Simulation summary

We ran r²SCAN on LaC₆O in P3̄m1 and found that its magnetic moment is 0.00 μB per atom. When KCaHF2 in Pnma is calculated with r²SCAN, the magnetic moment is 0.00 μB per atom. We ran r²SCAN+rVV10 on olivine-type Ca₂GeS₄ and found that its magnetic moment is 0.00 μB per atom. We ran r²SCAN on Ge₃P₄ in I4̄2m and found that its magnetic moment is 0.00 μB per atom. We ran r²SCAN+rVV10 on RbKPdP₂ in Cmcm and found that its magnetic moment is 0.00 μB per atom. When La2Be2SiO7 in P-421m is calculated with HSE, the magnetic moment is 0.00 μB per atom. We ran r²SCAN on Ta₂VRe₂ in I4mm and found that its magnetic moment is 0.00 μB per atom. We ran r²SCAN+rVV10 on La₅PdSe₄ in I4/mmm and found that its magnetic moment is 0.00 μB per atom.